Simulation summary

In the lab, Br2Fe (P-3m1) shows a formation enthalpy of -249.8 kJ/mol (298 K). According to r2SCAN+U+rVV10, Br$_2$Fe (Pbcn, no. 60) has a formation energy from the elements of -0.78 eV/atom.

According to r2SCAN meta-GGA, AlBe$_2$CN (P3m1, no. 156) has a formation energy from the elements of -0.63 eV/atom.

According to r2SCAN+U, GeNi$_2$O$_5$Zn (P2$_1$/m, no. 11) has a formation energy from the elements of -1.59 eV/atom.

According to r2SCAN+rVV10, Sc3InSe4 (Pm) has a formation energy from the elements of -1.64 eV/atom.

According to r2SCAN meta-GGA, Au$_2$Cu$_3$Ti (P$\bar{6}$2m, no. 189) has a formation energy from the elements of -0.14 eV/atom.

At the r2SCAN meta-GGA level, Mg$_6$N$_7$Ti$_8$ (P$\bar{3}$m1, no. 164) shows a formation energy from the elements of -1.30 eV/atom.

At the r2SCAN meta-GGA level, Ba$_3$P$_4$Sc$_2$ (Pnnm, no. 58) shows a formation energy from the elements of -1.37 eV/atom.

At the r2SCAN+U+rVV10 level, MnInO(AsO4) (P-1) shows a formation energy from the elements of -1.80 eV/atom.

At the r2SCAN+rVV10 level, As$_4$Cu$_3$Y$_2$ (P2$_1$/m, no. 11) shows a formation energy from the elements of -0.77 eV/atom.

At the r2SCAN+U level, GaNiO$_3$ (Ibca, no. 73) shows a formation energy from the elements of -1.52 eV/atom.

At the r2SCANh level, IrO$_{12}$Rh$_3$W$_2$ (Cmm2, no. 35) shows a formation energy from the elements of -1.51 eV/atom.

At the r2SCAN+U level, HfLaMnO$_5$ (P2$_1$/c, no. 14) shows a formation energy from the elements of -3.22 eV/atom.

According to r2SCAN meta-GGA, GaSrTe$_4$Y (P$\bar{1}$, no. 2) has a formation energy from the elements of -1.27 eV/atom.

At the r2SCAN+U level, KVO(PO4) (P4/n) shows a formation energy from the elements of -2.55 eV/atom.

According to r2SCAN meta-GGA, CuLaSiTi (Cmmm, no. 65) (no spin) has a formation energy from the elements of -0.48 eV/atom.

At the r2SCAN+U level, O$_2$PdTi (Pm, no. 6) shows a formation energy from the elements of -2.36 eV/atom.

At the r2SCAN+rVV10 level, Bi$_3$Pd$_3$Y (P3m1, no. 156) shows a formation energy from the elements of -0.56 eV/atom.

At the r2SCAN meta-GGA level, SrAl2Si2 (P-3m1) shows a formation energy from the elements of -0.36 eV/atom.

At the r2SCAN meta-GGA level, BrF$_2$Na (R$\bar{3}$m, no. 166) shows a formation energy from the elements of -1.78 eV/atom.

At the r2SCAN meta-GGA level, O$_6$Si$_2$Zr (C2/c, no. 15) shows a formation energy from the elements of -3.23 eV/atom.

According to r2SCAN+U+rVV10, Cl$_6$Cs$_2$Mn (Fm$\bar{3}$m, no. 225) has a formation energy from the elements of -1.71 eV/atom.

According to r2SCAN meta-GGA, MgSnN2 (Pna21) has a formation energy from the elements of -0.50 eV/atom.

According to r2SCAN+rVV10, Cr4SeS5 (P1) has a formation energy from the elements of -1.02 eV/atom.

At the r2SCAN+rVV10 level, As$_4$Fe$_3$Zn$_3$ (Pmc2$_1$, no. 26) shows a formation energy from the elements of -0.04 eV/atom.

According to r2SCAN meta-GGA, FeNb$_2$ (P4$_2$/mnm, no. 136) has a formation energy from the elements of 0.01 eV/atom.

At the r2SCAN meta-GGA level, CaZn$_{11}$ (Pm$\bar{3}$m, no. 221) shows a formation energy from the elements of -0.17 eV/atom.

According to r2SCAN meta-GGA, BNb$_5$Ru$_4$ (P2$_1$/m, no. 11) has a formation energy from the elements of -0.39 eV/atom.

At the r2SCAN meta-GGA level, SmBiO4 (P21/c) shows a formation energy from the elements of -2.13 eV/atom.

At the r2SCAN meta-GGA level, Cr5Te6 (P-31m) shows a formation energy from the elements of -0.43 eV/atom.

According to r2SCAN meta-GGA, Ga$_3$Si$_2$Ti (Pmma, no. 51) has a formation energy from the elements of -0.23 eV/atom.

At the r2SCAN meta-GGA level, AlGe$_3$N$_5$ (Pmn2$_1$, no. 31) shows a formation energy from the elements of -0.40 eV/atom.

According to r2SCAN+rVV10, CoIr2S5 (P21/m) has a formation energy from the elements of -0.49 eV/atom.